According to LDA, the (1 0 0) surface of BaPd2InAl [P4/nmm] (9.1 Å film) has an electronic density of states near the Fermi level (within about 0.2 eV) of 0.629 states/eV per atom. At the r2SCAN level, a Ta-on-Te substitution (3-fold site) in Ga2Te5 (digallium pentatelluride) [I4/m] (1 in 20) shows a total magnetic moment per cell of 0.999 μB and a largest single-site spin moment (m_max) of 0.518 μB. At the MACE-MPA-0 (machine-learned potential) level, the (0001) surface of Mn3Fe [P6_3/mmc] (11.7 Å film) shows a surface energy γ of 2.48 J m⁻². According to PBEsol, a Sb-on-Ge substitution in GeSi2 [P6_3/mmc] (1 in 12) has an energy of substitution of 0.88 eV. According to r2SCAN, FePtPdNi [I-4m2] has an electronic density of states near the Fermi level (within about 0.4 eV) of 0.751 states/eV per atom, a spin polarization near E_F of -62.91 % and a largest single-site spin moment (m_max) of 3.422 μB. According to r2SCAN+D3(BJ), Zr2SO3I4 [P1] has an average volume per atom of 27.9 Å³/atom. At the PET-MAD-S 1.6 (machine-learned potential) level, NbMo3N4 [P3m1] shows an E_f of -0.69 eV atom⁻¹. At the PBEsol level, a P-on-Se substitution (3-fold site) in Co4InSe8 [I-4m2] (1 in 16) shows an energy of substitution of 0.29 eV. According to HISS, the (100) surface of K2TlPO4 [Imm2] (14.2 Å film) has a theoretical bandgap of 4.24 eV. At the HSE06 level, InAl2NP2 [I-4m2] shows a lattice parameter a of 3.736 angstrom, a unit cell dimension c of 15.25 angstrom, a calculated density of 3.820 g cm⁻³, a mean distance to the closest neighbouring atom of 2.204 angstrom and a shortest interatomic distance of 2.033 angstrom. At the MACE-MPA-0 (machine-learned potential) level, a Ga-on-Hg substitution in AgCuHgGeTe4 [I-4] (1 in 5) shows an energy of substitution of -0.22 eV. At the PBEsol+D3(BJ) level, the (111) surface of Mg3Ga [Pm-3m] (12.5 Å film) (remark: doubtful) shows an electronic density of states near the Fermi level (within about 0.2 eV) of 0.418 states/eV per atom. According to r2SCAN, LiAgUF8 [I-4m2] has an average volume per atom of 14.5 Å³/atom. At the HSE06 level, the neutral Al vacancy (next to 13 Cu and 1 Ru) in RuCu8Al3 [P3m1] (48-atom cell) shows an electronic density of states near the Fermi level (within about 0.4 eV) of 0.256 states/eV per atom. According to PBEsol, the (0 1 0) surface of NbVC [Pnma] (8.9 Å film) has a surface energy γ of 3.31 J m⁻². At the PET-MAD-S 1.6 (machine-learned potential) level, Sn3Si6C [Imm2] shows a lowest q = 0 optical phonon frequency ν_opt (minus sign if imaginary) of 60.24 cm⁻¹.